Simulation summary

crystal & case & method & remark & core-level Co 2p3/2 binding energy (from the Fermi level, calibrated to one measured line) [eV] \\
\hline
adsorbate-free Co(0001) & surface Co atom (bonded to 9 Co, and to Si and Br of the adsorbate; 0.2 Å above the adsorbate-free surface's top heavy atom) beside reacted SiBr4 (split into BrSi (on Co) and 3 × Br (on Co)), adsorption density 1.19 nm⁻² & RPBE ΔSCF on r2SCAN+rVV10 geometries & its lab check passed, but had no case like this; its calibration, in a metal, may not carry over; other products may be lower; about the mean of a spin-split line & 778.06 \\